DFT results

Ti$_{2}$Nb$_{2}$Si$_{3}$Pd (Pmmm) was studied in DFT-PBEsol, where its DOS within ~0.4 eV of E$_{F}$ equals 0.657 states/eV per atom.

Within r²SCAN+D3(BJ), AgLi2Bi (Fm-3m) (remark: doubtful: the cell's symmetry or starting geometry may have kept it from a lower structure) is found to have a DOS within ~0.4 eV of E$_{F}$ of 0.237 states/eV per atom.

gold was studied in r²SCAN+D3(BJ), where its DOS within ~0.4 eV of E$_{F}$ equals 0.263 states/eV per atom.

Within WC, BaNi2P2 (I4/mmm) is found to have a DOS within ~0.4 eV of E$_{F}$ of 0.725 states/eV per atom.